| Formula | Symmetry | Theory | Result |
|---|---|---|---|
| trigonal InGeSbO6 | P312 | DFT-r2SCAN | calculated density 6.60 g/cm3; formation energy with respect to competing phases 14 meV atom⁻¹; cohesive energy of the solid 4.62 eV per atom |
| trigonal AlYSiTe | P3m1 | DFT-HSE06 | computed smallest direct band-gap energy E_g,dir 1.28 eV |